Computed values

monoclinic GeS2 in C2, #5 by HSE06 => formation energy from the elements -0.38 eV per atom [measured: GeS2 (phase not stated): formation enthalpy -125.4 kJ/mol, or -0.4332 eV/atom (298 K)]
Al2VO4 in P4122 by r2SCAN+U => formation energy from the elements -3.02 eV per atom
monoclinic KCd4BiAs4 in P2/m, #10 by r2SCAN+rVV10 => formation energy from the elements -0.24 eV per atom
orthorhombic Cu2RuTe3 in Pmn21, #31 by r2SCAN+rVV10 => formation energy from the elements -0.19 eV per atom
Cu2CTe3 in P21/m by r2SCAN+rVV10 => formation energy from the elements -0.01 eV per atom
hexagonal MgB4O7 in P6122, #178 by r²SCAN => formation energy from the elements -2.66 eV per atom
Pb2TiO3 in Cm by r2SCAN+U+rVV10 => formation energy from the elements -2.10 eV per atom
BeGa2Te2 in P3m1 by r2SCAN+rVV10 => formation energy from the elements -0.14 eV per atom
monoclinic YFeScCrN4 in C2/m, #12 by r²SCAN => formation energy from the elements -1.24 eV per atom
tetragonal Mg2Sc2Te5 in P4/mmm, #123 by r2SCAN+rVV10 => formation energy from the elements -1.05 eV per atom
rhombohedral Na2Hg2Te3 in R-3m, #166 by optB86b-vdW => formation energy from the elements -0.41 eV per atom
monoclinic Cs3Mn3GaAsF9 in P2, #3 by r²SCAN => formation energy from the elements -2.59 eV per atom